Simulation summary

We ran RPA@PBEsol//r²SCAN+rVV10 on atomic Cl adsorbed on bare θ-TaN(0001), ending in Ta (coverage 1.12 per nm²) (remark: not checked against measurements; the surface is metastable, as it has a lower form) and found that its Ead (negative values indicate attraction to the surface) is -4.71 eV.
We ran PBEsol on HSE06 geometries on a Fe-for-Ga substitution (Fe_Ga) in α-GaN (charge 0, spin 5/2, about C3v symmetry, nucleus: Ga with 4 N at 1.94 to 1.95 Å, 3.18 Å from the atom with the most spin, mean of 3 alike) and found that its nuclear quadrupole coupling constant (NQCC) of gallium-69 is 3.77 MHz and its spin density integrated over the atom's Voronoi cell is 0.013 electrons.
When the reaction Ni(iPr-amd)2* → Ni(CH3CH(CH3)NC(CH2)NCH(CH3)CH3)(iPr-amd)* + H* on Ni/Si-terminated NiSi(111) precovered with 2.6 Si per nm² (1.54 nm² cell, iPr-amd: N,N'-diisopropylacetamidinate) is calculated with RPBE//rev-vdW-DF2 (remark: the surface itself rearranges; the layer rearranges into a higher form than its reference, and a lower one may exist), the energy barrier for the surface reaction from the adsorbed initial state is 2.47 eV.
We ran r²SCAN+rVV10 on polar orthorhombic (Pca21) ZrO2 with Ba on 3.12% of the cation sites and compensating vacancies on 1.56% of the O sites ((001) film at -1% biaxial strain, one quasi-random Zr31BaO63 cell, uniform polarization reversal with the polar and spacer layers swapping roles) (remark: not checked against measurements) and found that its ΔEsw (switching barrier) is 60.9 meV per formula unit, its relative energy of the reversed state (initial state = 0, dopants not redistributed) is 34.2 meV per formula unit and its Ps along c (ΔP/2) is 52.1 μC/cm².
When a free-standing 1.28 nm diameter [001] nanowire of MoSi₂ (space group I4/mmm, #139) (75 atoms per repeat, as Mo25Si50, 300 K, current along the wire) is calculated with r2SCAN (remark: not checked against measurements; magnetic here, unlike the bulk, perhaps spuriously; functionals differ widely on its moments; its moments gain little, and may vanish with more k-points; the k-mesh may miscount a channel), the conductance in the ballistic limit (Fermi energy shifted by -0.2 eV) is 8.37 G₀, the conductance in the ballistic limit (Fermi energy shifted by -0.1 eV) is 6.35 G₀, the conductance in the ballistic limit (Fermi energy shifted by +0.1 eV) is 6.76 G₀ and the conductance in the ballistic limit (Fermi energy shifted by +0.2 eV) is 6.77 G₀.
When a free-standing 1.73 nm diameter [111] nanowire of Ta (space group Im-3m) (37 atoms per repeat, 300 K, current along the wire) is calculated with r2SCAN (remark: not checked against measurements; magnetic here, unlike the bulk, perhaps spuriously; functionals differ widely on its moments; its moments gain little, and may vanish with more k-points; the k-mesh may miscount a channel), the conductance in the ballistic limit (Fermi energy shifted by -0.2 eV) is 21.8 G₀, the conductance in the ballistic limit (Fermi energy shifted by -0.1 eV) is 21.6 G₀, the conductance in the ballistic limit (Fermi energy shifted by +0.1 eV) is 19.4 G₀ and the conductance in the ballistic limit (Fermi energy shifted by +0.2 eV) is 19.4 G₀.
We ran LDA on polar orthorhombic HfO₂ (space group Pca2₁) ((111) film at +2% biaxial strain, uniform polarization reversal through the tetragonal structure) (remark: the same calculation in r2SCAN+rVV10 missed its lab check; the tetragonal structure is no minimum here, so the path may pass by others; real films switch at far lower fields) and found that its forward intrinsic coercive field (maximum-slope estimate from the switching path) is 15.5 MV/cm and its intrinsic coercive field for backward switching, from the steepest slope of the energy path is 15.5 MV/cm.
When an O atom (bonded to 4 Zn; 2.91 Å from the defect) at an O vacancy holding two H (charge +2; as one H on metal and a hydroxyl; the missing O was bonded to 2 In and 2 Zn; nearest metals In at 2.0 Å, Zn at 2.5 Å, In at 2.8 Å, Zn at 3.1 Å and Zn at 3.5 Å) in a-InGaZnO (In:Ga:Zn = 1:1:2) is calculated with r2SCAN (remark: such values missed their lab check; a learned potential made the glass; the sign means little, as η is near 1), the ¹⁷O quadrupolar coupling constant C_Q is 2.48 MHz and the quadrupolar asymmetry parameter ηQ is 1.
We ran RPBE+D4 on Cl substituting for Si at the coincidence interface of C54 TiSi2(001) with two sheets of graphene (one solute atom per 0.59 nm², matched at 1:4 surface cells, rotated by 0.1°, graphene strained by -2.8% and -3.4%, with a the shortest axis and c the longest) (remark: not checked against measurements; an idealized interface, with no sites tried inside the graphene) and found that its segregation energy at the most stable site, relative to a substitutional site in bulk TiSi₂ (negative = favorable segregation) is -2.57 eV.
We ran r²SCAN+rVV10//rev-vdW-DF2 on *AlClI₂ → *AlClI + *I on the Al/Sc-terminated Al₃Sc(111) facet (remark: the same calculation in rev-vdW-DF2 missed its lab check) and found that its energy barrier for the surface reaction from the adsorbed initial state is 0.07 eV and its saddle-point energy with respect to the gaseous reactant is -2.27 eV.
When an O atom (bonded to 2 In, 1 Ga and 1 Zn; to 1 In, 1 Ga and 2 Zn without the defect; 3.37 Å from the defect) at an O vacancy (charge +2; the missing O was bonded to 1 In, 1 Ga and 2 Zn; nearest metals Zn at 1.8 Å, In at 2.1 Å, Zn at 2.5 Å, Ga at 2.7 Å and Zn at 3.1 Å) in amorphous In-Ga-Zn oxide (In:Ga:Zn = 2:1:3) is calculated with r2SCAN (remark: not checked against measurements; a learned potential made the glass; includes a lasting rearrangement of the glass; without the cell's charged background, about 0.2 eV higher per unit of positive charge; with the core hole its sign may differ), the O 1s XPS binding energy shift (initial-state approximation) referenced to the mean of all O sites in the defect-free film is 0.11 eV and the initial-state O 1s core-level binding energy shift relative to the same atom in the defect-free structure is -0.37 eV.
When one aluminum atom on free-standing monolayer 1H-MoSe₂ with a vacancy of one molybdenum and three of its selenium neighbours (cut from the upper face) is calculated with RPBE on r²SCAN+rVV10 geometries (remark: not checked against measurements; leaving the opening costs more; this method shows no barrier at that structure), the activation energy for passing through the sheet from below, starting from the landing site is -0.03 eV.
When beta-Mn-type Mo₃Al₂C (r2SCAN structure) is calculated with PBEsol + Boltzmann transport with a constant mean free path (remark: the same calculation in r2SCAN missed its lab check), the ordinary Hall effect (OHE) coefficient at 295 K (weak field, negative for electrons) is 7.20 ×10⁻¹⁰ m³/C.
When tetrakis(dimethylamido)hafnium adsorbed on a full inhibitor layer of acetylacetone (enol) (bound by Hacac + OH* → C5H7O2* + H2O; 3.6 per nm²), less one molecule per cell, on amorphous Al₂O₃ film surface with an areal OH density of 7.2/nm² (1.11 nm² cell, gas at 10 Pa) is calculated with transition-state theory on ωB97M-V//r²SCAN+rVV10 (remark: not checked against measurements; one patch of a glass that a learned potential made; the slab has a lower form; with estimated vibrations), the log10 of the equilibrium site occupancy (fraction of sites) by the intact molecule at 250 °C, neglecting reactions is -6.8.
We ran ωB97M-V//ωB97X-D3(BJ) on the V(NH₂)₂⁻ + NH₂ dissociation channel of gas-phase V(NH₂)₃⁻ (remark: not checked against measurements; a ground state's spin is unsure) and found that its dissociation energy at 0 K is 3.68 eV.
We ran r2SCAN on vacancy-mediated Au diffusion in TaSi₂ (space group P6₂22, #180) (on Ta's site, paired with a vacancy of Ta) (remark: not checked against measurements; an upper bound; activation energies built on it missed their lab check) and found that its Em along [010] is 5.48 eV, its upper bound on the migration barrier within the (100) plane is 5.55 eV, its upper limit on the migration energy for diffusion in all three dimensions is 5.64 eV and its maximum saddle-point energy of the dopant-moving jumps, with the lowest dopant–vacancy pair as zero is 4.36 eV.
When an ordered monolayer of the alkyne C10H18 (R-C≡CH → RCC* + ½ H2, R = octyl) on pristine (100) facet of Cu (5.26 molecules per nm², 2 per cell) is calculated with rev-vdW-DF2, the number of gauche defects in the chains is 0 per cell, the average number of bonds to the surface is 5.5 per molecule and the avg. bond length, adsorbate C to substrate Cu is 2.13 Å.
We ran PBEsol ΔSCF on HSE06 geometries on a Si atom (bonded to 1 O at 1.62 Å, 1 N at 1.75 Å and 2 Si at 2.30 to 2.38 Å; 1.8 Å from the defect's centre; 0.8 Å into the Si from the interface) at an N dangling bond (backed by two Si) (charge 0; spin moment 1 μB; 0.2 Å into the Si from the interface) in a stack of model of the nitrided Si(110)–SiO₂ interface (remark: atoms' shifts narrowly missed their lab check; one small model of the interface; the mean of any spin-split line; the defect has rebonded away from its first site; the frozen core made Si's shifts 12% too large in test molecules) and found that its Si 2p CLS vs. the average BE inside defect-free Si is 1.18 eV.
When the gas-phase dissociative ionization e⁻ + TaCl4(OSiMe3) → TaCl4⁺ + OSiMe3 + 2 e⁻ is calculated with ωB97M-V//ωB97X-D3(BJ) (remark: not checked against measurements), the thermochemical reaction threshold ΔE(0 K) is 12.10 eV.
When P substituting for Co at the coincidence interface of Si-terminated CoSi2(111) with Ta-terminated WC-type TaN(0001) (one solute atom per 0.86 nm², matched at 7:12 surface cells, rotated by 10.9°, TaN strained by -2.2% and -2.2%) is calculated with PBEsol (remark: the same calculation in r2SCAN missed its lab check; an idealized interface, with no sites tried inside the TaN; the conductor would break within itself first), the Rice-Wang change in cleavage work per impurity atom (negative when embrittling), impurity left on the CoSi₂ side of the cleaved interface is -1.17 eV.
We ran r²SCAN+rVV10 on P21/c monoclinic Hf₀.₅Zr₀.₅O₂ with 6.25% La and 3.12% Ge cation-site substitution and 1.56% compensating O-site vacancies (stress-free, one quasi-random Zr15Hf14La2GeO63 cell) and found that its crystal density is 7.703 g/cm^3 and its effective polar optical phonon frequency is 328 1/cm.
We ran detailed balance with unit sticking on optB88-vdW//rev-vdW-DF2 on H2 adsorbed on Rh(211) (remark: the same calculation in rev-vdW-DF2 missed its lab check on binding energies) and found that its log₁₀ of the desorption rate coefficient in s⁻¹ at 200 °C is 9.0, its log₁₀ of the desorption rate coefficient in s⁻¹ at 300 °C is 9.8 and its log₁₀ of the desorption rate coefficient in s⁻¹ at 400 °C is 10.4.
When the gas-phase reaction C6H5NH2 + cyclo[OSiH2OSiH2OSiH2OSiH2] → C6H5NHSiH2OSiH2OSiH2OSiH2OH (second reactant: a molecular model of a siloxane ring of four Si; surface modeled: silica) is calculated with ωB97X-D3(BJ), the internuclear separation of the reacting H–N bond in the first reactant is 1.01 Å, the Mayer's bond order for the reacting hydrogen-nitrogen bond in the first-listed reactant is 0.98, the separation between the Si and O atoms of the second reactant's reacting bond is 1.63 Å, the BO_Mayer(Si–O) of the reacting bond in reactant 2 is 1.12 and the reaction-site Si charge in the second reactant from Hirshfeld population analysis is 0.5 e.
When a single Ca atom on free-standing graphene with a three-atom vacancy (where it lands) is calculated with r²SCAN+rVV10, the QB(Ca) is 1.48 e, the Hirshfeld spin moment of Ca is 0.00 Bohr magnetons, the spin moment of the whole cell (N↑ − N↓) is 0 Bohr magnetons and the shortest Ca-C distance is 2.27 Å.
When the reaction Mo((CH3)3CN)(NH)* → Mo((CH3)3CNH)N* on Mo/N-terminated β-Mo2N(001) is calculated with rev-vdW-DF2 (remark: this method puts whole depositions too far uphill; the program warned about an electronic state), the energy change of the surface reaction, each species adsorbed on its own is 0.65 eV.
We ran r2SCAN on diffusion of interstitial Mn in beta-Ga₂O₃ (space group C2/m, #12) (path: the lowest for long-range travel along one line, charge +3) (remark: not checked against measurements) and found that its migration barrier is 0.57 eV.
We ran HSE06 (partly with r²SCAN force constants) + T-matrix and Boltzmann transport on a F-for-O substitution (F_O) in wurtzite ZnO (charge +1, no free-carrier scattering, 1e20 defects/cm³, averaged over directions) (remark: the same calculation in r2SCAN missed its lab check on dopants that give free carriers; the defect's scattering is probably a little low) and found that its lattice thermal conductivity κL at 200 K is 71.7 W/(m K), its lattice thermal conductivity κL at 400 K is 32.0 W/(m K) and its lattice thermal conductivity κL at 600 K is 19.9 W/(m K).
We ran r²SCAN+rVV10 on one NO molecule in organosilicate glass (SiCOH) with CH3/Si = 1/3 (Si₃₀C₁₀O₅₅H₃₀ model) (at one cell's lowest site, centred 2.82 Å from the nearest atom of the undisturbed glass, closest contact O to H 2.70 Å, at rest) (remark: the glass is a bond-switching model; the search can miss sites where the gas takes an electron or reacts) and found that its largest harmonic wavenumber of the guest species with the host immobilized is 1980 1/cm, its rigid-host harmonic frequency ω of guest mode 2 (in descending order of frequency) is 140 1/cm, its 3rd highest harmonic normal-mode frequency of the gas species with the glass network fixed is 80 1/cm, its ω_harm of the guest (4th highest mode, fixed host) is 70 1/cm and its ω_harm of the guest (5th highest mode, fixed host) is 50 1/cm.
When the gas-phase dissociative ionization e⁻ + HfCpCl → HfCl + Cp⁺ + 2 e⁻ is calculated with PBE0-D3(BJ)//ωB97X-D3(BJ) (remark: not checked against measurements; a ground state's spin is unsure), the thermochemical reaction threshold ΔE(0 K) is 12.94 eV.
When a Si vacancy with added H near the interface of HfO2/SiO2 on Si0.75Ge0.25(001) strained to Si (3.1 Å into the Si0.75Ge0.25 from interface 1, the upper (001) face of Si0.75Ge0.25 against SiO2) is calculated with HISS (remark: one site in one model; shallow levels aren't counted; a charge that is stable in HSE06 wasn't tried in r2SCAN), the stable charge state at the VBM of Si₀.₇₅Ge₀.₂₅ is -3 e and the stable defect charge state at EF = EC of Si₀.₇₅Ge₀.₂₅ is -4 e.
We ran a mean-field microkinetic model on optB88-vdW//rev-vdW-DF2 (worse than guessing on published processes) on molybdenum thermal ALD on the Mo(110) surface by alternating MoCl₄ and CH₃CH₂OH pulses (doses: 10 Pa for 2 s then 100 Pa for 10 s, with 5 s purges) (remark: this model missed its lab check; no growth of Mo, with solid MoCl2 favoured; that may be false, as this functional puts deposition too far uphill) and found that its net growth per cycle (GPC) of Mo at 100 °C is 0.00 atoms/nm² and its net growth per cycle (GPC) of Mo at 400 °C is 0.00 atoms/nm².
When phosphorus at the coincidence-lattice interface of copper (111) with the oxygen-terminated (0001) face of α-quartz SiO₂ (one solute atom per 0.66 nm², matched at 4:1 surface cells, rotated by 0°, SiO2 strained by 2.8% and 2.8%) is calculated with r2SCAN (remark: this method missed its lab check; an idealized interface, with no sites tried inside the SiO2; the conductor would break within itself first; the bare oxygen-rich face may have a lower form), the Δ(2γ_int) per solute atom in the Rice-Wang model, solute on the Cu fracture surface (negative = embrittling) is -0.61 eV and the change in ideal work of separation per area, solute remaining on the Cu surface is -0.15 J/m2.